Compound, Space group, Case, Theory, Remark, Result
PdTe2, Pa-3, "(001) surface, 10.0 Å film", DFT (PBE), -, mean NN distance 2.726 angstrom; film thickness (nucleus to nucleus) 8.535 angstrom; minimum nearest-neighbour distance 2.709 angstrom
WTeMo2O12, P4, -, DFT (PBEsol), doubtful, effective mass of electrons 0.22 m₀
TaSi4C5, No. 156, "neutral O_i defect, 40-atom simulation cell", GFN1-xTB (tight binding), -, DOS near EF (about ±0.4 eV) 0.246 states/eV per atom
Cd3Te2Se, Cm, -, r2SCAN meta-GGA, -, cell volume per atom 33.1 Å³ per atom